Simulation summary

ErNi4B in P6/mmm was studied in r2SCAN, where its interband ε2 (3 eV) equals 11 and its interband ε2 (5 eV) equals 7.8.

rhombohedral dysprosium molybdenum sulfide DyMo$_{6}$S$_{8}$ in #148 was studied in r2SCAN, where its electrons per atom (filled shells, Dy 5d) equals 1.7, its electrons per atom (filled shells, Mo 4d) equals 5.2, its band centre from the Fermi level (filled shells, Mo 4d) equals -2.64 eV, its electrons per atom (filled shells, S 3p) equals 4.5 and its band centre from the Fermi level (filled shells, S 3p) equals -3.96 eV.

christelite (Cu$_{2}$Zn$_{3}$(SO$_{4}$)$_{2}$(OH)$_{6}$·4H$_{2}$O) was studied in r2SCAN shifted to the HSE06 gap, where its refractive index at long wavelengths equals 1.59, its electronic permittivity equals 2.52, its refractive index at 589 nm equals 1.60, its birefringence at long wavelengths equals 0.028, its birefringence at 589 nm equals 0.032 and its Abbe number equals 63.

triclinic CuC$_{10}$N$_{2}$H$_{6}$Br$_{6}$ in #2 was studied in r2SCAN+rVV10 shifted to the HSE06 gap, where its refractive index at long wavelengths equals 1.89, its electronic permittivity equals 3.58, its refractive index at 589 nm equals 1.96, its birefringence at long wavelengths equals 0.329, its birefringence at 589 nm equals 0.337 and its Abbe number equals 17.